A neutral H(i) center in TiGeSi in Fdd2, no. 43 (simulation box of 36 atoms) was studied in vdW-DF-C09, where its density of states within about 0.4 eV of the Fermi energy equals 0.327 states/eV per atom. Within GGA-PBEsol, a neutral v(Te) center (site 5 of 6) in a sheet of Bi2InSbTe6 (simulation box of 20 atoms) (remark: doubtful) is found to have a valence band maximum below the vacuum level of 4.70 eV. Ga6As5N in P31m, no. 157 was studied in PET-MAD-S 1.6 (machine-learned potential), where its formation energy from the elements equals -0.37 eV atom⁻¹. Within PBE+D3(BJ), a sheet of BeCl2 in P-3m1 (2 layers) (remark: doubtful) is found to have a mean interlayer spacing ⟨d⟩ of 5.771 Å. Within r2SCAN+rVV10, SnSiGe2S8 in C2 (remark: doubtful: it includes the strain energy of another functional's geometry) is found to have a formation energy from the elements of -0.49 eV atom⁻¹. Within DFT-LDA, a W(Nb) center in schiavinatoite (BNbO4) (site fraction 1/6) (remark: doubtful) is found to have a maximum local spin moment of 0.537 Bohr magnetons. Within MACE-MPA-0 (machine-learned potential), ThAgPO in P4/nmm, no. 129 is found to have a formation energy from the elements of -1.95 eV atom⁻¹. Within DFT-LDA, a neutral v(Mg) center (next to 10 Mg and 2 Sn) in Mg6SnAs in Amm2, no. 38 (simulation box of 32 atoms) is found to have a density of states within about 0.4 eV of the Fermi energy of 0.358 states/eV per atom. Within rSCAN, Rb2NaCoF6 in Fm-3m is found to have a computed band-gap energy of 0.00 eV. A Mo(W) center in alpha-tungsten (site fraction 1/32) was studied in GGA-PBEsol, where its a-axis lattice constant equals 3.152 Å, its average nearest-neighbor distance at the 8-coordinate dopant site equals 2.727 Å and its relative change in volume per atom equals -0.058 %. the BeCdZnSe3 (11-20) surface in P3m1, no. 156 (slab thickness = 4.0 Å) was studied in HSE06@PBE, where its valence band maximum below the vacuum level equals 6.64 eV. Within GGA-PBE, BaSrHf2O6 in P4/mmm is found to have a computed band-gap energy of 3.65 eV. Within r²SCAN, Na2Ta4O11 in R-3c, no. 167 is found to have an a-axis lattice constant of 6.222 Å and a c-axis length of 36.73 Å. Measurements on Na2Ta4O11 (R-3c) find a = 6.209, c = 36.619 Å (natrotantite). A neutral v(O) center in alpha-quartz silica in P3_121, no. 152 (27-atom cell, Si-rich growth conditions) was studied in PET-OMat-S (machine-learned potential), where its energy of formation equals 1.12 eV. N substituting for O (site 3 of 4) in LaScSi2O7 in C2 (14.3% N) was studied in GGA-PBE, where its net spin magnetic moment per cell equals 1 Bohr magnetons and its maximum local spin moment equals 0.533 Bohr magnetons. A neutral Zn vacancy (site 1 of 2) in 4H-ZnS in P63mc (32-atom cell) was studied in B3LYP (remark: doubtful: the moment doesn't fit the electron count, so bands are partly filled on this k-mesh), where its computed largest Eg near the Fermi energy equals 2.514 eV, its computed HOMO-LUMO energy gap ΔEHL equals 0.000 eV, its net spin magnetic moment per cell equals 1 Bohr magnetons and its maximum local spin moment equals 0.246 Bohr magnetons. When undoped ZnS (4H, P63mc) is measured, the band gap is 3.85 eV. Within r²SCAN, a neutral Va(O) center (next to 2 Nb and 1 Ti) in Ti2NbVO8 in P1, no. 1 (simulation box of 36 atoms) (remark: doubtful: the moment doesn't fit the electron count, so bands are partly filled on this k-mesh) is found to have a net spin magnetic moment per cell of 5.852 Bohr magnetons and a maximum local spin moment of 1.240 Bohr magnetons. Within GGA-PBEsol, a neutral C vacancy in 2H-SiC in P63mc (36-atom cell) is found to have an average displacement of first-nearest-neighbor atoms away from the defect site of -0.025 Å and a max. displacement of host atoms of 0.036 Å. Within revPBE, a (001) slab of scandium nitride (ScN) (thickness ≈ 11 Å, Ti substituted for the outermost Sc) is found to have an electron work function of 2.92 eV. Within GGA-PBE, a neutral v(I) center in Tl3Cl2I in P-6m2, no. 187 (simulation box of 24 atoms) is found to have a computed largest Eg near the Fermi energy of 1.953 eV and a computed HOMO-LUMO energy gap ΔEHL of 0.000 eV. Al3Nb3N8 in Pm, no. 6 was studied in GGA-PBE, where its average bond length from Al to its 4 closest atoms equals 1.908 Å. The (010) face of HZO (HfZrO4) in Pmmn, no. 59 (slab thickness = 7.1 Å) was studied in LAK, where its CBM depth below vacuum equals 2.12 eV. Within GGA-PBEsol, the GeBiTe2 (110) surface in P2/m, no. 10 (slab thickness = 6.2 Å) is found to have a ⟨dNN⟩ of 2.780 Å, a vertical distance between the film's topmost and bottommost nuclei of 3.860 Å and a minimum nearest-neighbour distance of 2.732 Å. A N(C) center (site 2 of 2) in Si3CGe2 in Cm, no. 8 (site fraction 1/6) was studied in rev-vdW-DF2, where its density of states within about 0.4 eV of the Fermi energy equals 0.091 states/eV per atom. Within GGA-PBE, the (100) surface of SnO2 in I4/m (5.4 Å film) is found to have a CBM depth below vacuum of 6.71 eV. In the lab, SnO2 (P42/mnm) shows an electron affinity of 4.5 eV. Within GGA-PBEsol, the NiRu (110) surface in P4/mmm, no. 123 (slab thickness = 7.2 Å) is found to have a density of states within about 0.2 eV of the Fermi energy of 1.711 states/eV per atom. A neutral Se-on-Te antisite (6-fold site) in Sb4Se3Te3 in P-1 (30-atom cell, from the pure elements) was studied in optB86b-vdW (remark: doubtful: it includes the strain energy of another functional's geometry), where its energy of formation equals -0.38 eV. A Sb(Ge) center in a sheet of GeCrTe3 (site fraction 1/6) was studied in GGA-PBE (remark: doubtful: it includes the strain energy of another functional's geometry), where its substitutional energy equals 0.33 eV. Within GGA-PBE, the (010) face of rubidium aluminate (RbAlO2) in Pna2_1, no. 33 (slab thickness = 11.9 Å) is found to have a CBM depth below vacuum of 1.71 eV. HfZr3O8 in C2/m, no. 12 was studied in GGA-PBE, where its V/N equals 13.0 Å³/atom. Within GGA-PBEsol, a neutral v(Cu) center in YCuZnP2 in P3m1, no. 156 (30-atom supercell, referenced to the pure elements) is found to have an energy of formation of 0.95 eV. Within GGA-PBE, Ba4ZrTi3O12 in Im-3m (remark: doubtful: it includes the strain energy of another functional's geometry) is found to have a mixing energy relative to BaTiO3 and BaZrO3 in the Pm-3m structure of 5.383 meV/atom.